Calculated properties

Formula, Space group, Case, Method, Remark, Result, measured
MgAl3, "Cmmm, orthorhombic", "Si-on-Al substitution (next to 8 Al and 4 Mg), site fraction 1/24", PBE, doubtful: it includes the strain energy of another functional's geometry, substitution energy E_sub 0.40 eV, -
TiV7Al4C4, "Pm, monoclinic", "Nb-on-vanadium substitution (site 7 of 7), 14.3% Nb doping", PBEsol, -, D(E) averaged from about 0.4 eV below to about 0.4 eV above EF 0.517 states/eV per atom, -
FePd (iron palladium), "P6_3/mmc, hexagonal", -, PBEsol, -, D(E) averaged from about 0.2 eV below to about 0.2 eV above EF 0.796 states/eV per atom; average vF 3.616 10⁵ m/s; DOS spin polarization near EF -63.15 %; maximum spin magnetic moment on a single atom 2.823 Bohr magnetons; modulus of rigidity (Hill average) 79.88 GPa; Young's modulus (Voigt–Reuss–Hill average) 210.2 GPa, "FePd (CuAu (L1_0) type, ordered, P4/mmm): ordered moment 2.9 μB (for Fe, extrapolated to 0 K, neutron diffraction and magnetization)"
GaBi, P4/nmm, "(001) surface, 9.4 Å film", PBEsol, doubtful, D(E) averaged from about 0.2 eV below to about 0.2 eV above EF 0.295 states/eV per atom, -